Calculated properties

According to RPBE on r2SCAN+rVV10 geometries, a shorted FeCAP made of (001)-oriented Pca21 Hf0.5Zr0.5O2 and Mo(110) electrodes (8 cation planes thick, ordered alloy, bcc Mo strained to fit the film, abrupt single-domain model, polarization counted from cubic fluorite, with V in place of all the outermost cations and 1/2 O added for each outermost cation at its top interface) (remark: not checked against measurements; sensitive to spin; such voltages were far off in lab checks, mostly with the wrong sign) has a built-in voltage (top electron barrier minus bottom, at zero displacement field) of 0.64 V.